First-principles data

MnNa₂O₈Sn₃ (#160) by r²SCAN, with HSE06's ε∞ => maximum longitudinal piezoelectric voltage coefficient 136.4 mV m/N, max. k_t² 5.5 %, k²_max (thickness-shear mode) 5.5 %, largest ratio of the squared effective piezoelectric coefficient e31,f to the absolute permittivity 5.8 GPa